When PdInTe4 (C2/m) is calculated with r2SCAN+rVV10, the states at the Fermi level is 0.46 per eV per atom. When Ba3Sr7Ca2 (Cmmm) is calculated with r2SCAN, the states at the Fermi level is 0.83 per eV per atom. When YHf2Ir3 (P4/mmm) is calculated with r2SCAN, the states at the Fermi level is 0.68 per eV per atom. When VZn (P21/m) is calculated with r2SCAN, the states at the Fermi level is 0.54 per eV per atom. When Ti2Ni2Pt2ZnAl (P-4m2) is calculated with r2SCAN, the states at the Fermi level is 0.70 per eV per atom. When Y11Ir4Zn9 (Cmmm) is calculated with r2SCAN, the states at the Fermi level is 0.51 per eV per atom. We ran r2SCAN on Sc6C2Sb3 (I4/mmm) and found that its states at the Fermi level is 0.36 per eV per atom. We ran r2SCAN+rVV10 on CuSbTe (C2/m) and found that its states at the Fermi level is 0.093 per eV per atom. We ran r2SCAN on Nb4Ni2C (Fd-3m) and found that its states at the Fermi level is 1.04 per eV per atom. When V2AlC (R3m) is calculated with r2SCAN, the states at the Fermi level is 0.59 per eV per atom. When Cs2UNpS4 (P2/m) is calculated with r2SCAN+rVV10, the states at the Fermi level is 0.17 per eV per atom. We ran r2SCAN on Yb3Ag2Al7 (R-3m) and found that its states at the Fermi level is 0.63 per eV per atom. We ran r2SCAN on RhTe (P6_3/mmc) and found that its states at the Fermi level is 0.58 per eV per atom. When L12 TiAl3 (Pm-3m) is calculated with r2SCAN, the states at the Fermi level is 0.55 per eV per atom. We ran r2SCAN on Hf2TiPt9 (P4/mmm) and found that its states at the Fermi level is 0.12 per eV per atom. We ran r2SCAN on MgRh4Zn5 (C2/m) and found that its states at the Fermi level is 0.19 per eV per atom. When Y3Ag (P4/mmm) is calculated with r2SCAN, the states at the Fermi level is 0.88 per eV per atom. We ran r2SCAN on Zr3Rh4Ge2Si2 (Immm) and found that its states at the Fermi level is 0.48 per eV per atom. We ran r2SCAN on VMnGa2 (P4/mmm) and found that its states at the Fermi level is 0.50 per eV per atom. When BiPdIrO6 (P4_2nm) is calculated with r2SCAN, the states at the Fermi level is 0.26 per eV per atom. We ran r2SCAN on Ni2RuGa3 (P4/mmm) and found that its states at the Fermi level is 0.34 per eV per atom. When CaEuAu2Bi2 (P3m1) is calculated with r2SCAN+rVV10, the states at the Fermi level is 0.070 per eV per atom. When Sr2Zn3In6 (P-62m) is calculated with r2SCAN, the states at the Fermi level is 0.29 per eV per atom. When Zr2AuGa2 (P4/mbm) is calculated with r2SCAN, the states at the Fermi level is 0.29 per eV per atom. When BaYMg6 (P-6m2) is calculated with r2SCAN, the states at the Fermi level is 0.85 per eV per atom. When Ca2Mn2Ge2N (C2/m) is calculated with r2SCAN, the states at the Fermi level is 0.24 per eV per atom. We ran r2SCAN on FeRhGe (P4/nmm) and found that its states at the Fermi level is 0.27 per eV per atom. When ScAuSi (Pnma) is calculated with r2SCAN, the states at the Fermi level is 0.18 per eV per atom. When La3PtN (Pnma) is calculated with r2SCAN, the states at the Fermi level is 0.84 per eV per atom. When Sc11Ni4In9 (Cmmm) is calculated with r2SCAN, the states at the Fermi level is 0.47 per eV per atom. We ran r2SCAN on Y3IrPdAgIn3 (P-6) and found that its states at the Fermi level is 0.54 per eV per atom. When Zr2V2Ru (I4/mmm) is calculated with r2SCAN, the states at the Fermi level is 0.66 per eV per atom.